Computed values

transition-state theory on HSE06-D3(BJ)//r2SCAN+rVV10 run on chlorinated monoclinic HfO2(-111), with 2.3 terminal Cl and 6.9 bridging Cl per nm², bis(ethylbenzene)molybdenum adsorbed, 1.31 nm² cell (remark: not checked against measurements; an electron probably moves on adsorption; includes the strain of a crowded layer; its electronic state is in doubt) finished: activation energy for molecular desorption from the Arrhenius equation at 250 °C = 0.82 eV, log10(k_des/s⁻¹) for molecular desorption at 150 °C = 8.2, log10(k_des/s⁻¹) for molecular desorption at 250 °C = 10.1, log10(k_des/s⁻¹) for molecular desorption at 350 °C = 11.4, log10(k_des/s⁻¹) for molecular desorption at 450 °C = 12.3
transition-state theory on HSE06-D3(BJ)//r2SCAN+rVV10 run on amorphous SiO2 film surface with an areal OH density of 4.1/nm², GaCl3 adsorbed on a full inhibitor layer of (dimethylamino)trimethylsilane (bound by SiMe3(NMe2) + H* → SiC3H9* + C2H7N; 2.8 per nm²), supercell area of 1.45 nm² (remark: not checked against measurements; one patch of a glass that a learned potential made; the slab has a lower form; with estimated vibrations) finished: activation energy for molecular desorption from the Arrhenius equation at 250 °C = 0.78 eV, log10(k_des/s⁻¹) for molecular desorption at 150 °C = 8.8, log10(k_des/s⁻¹) for molecular desorption at 250 °C = 10.6, log10(k_des/s⁻¹) for molecular desorption at 350 °C = 11.8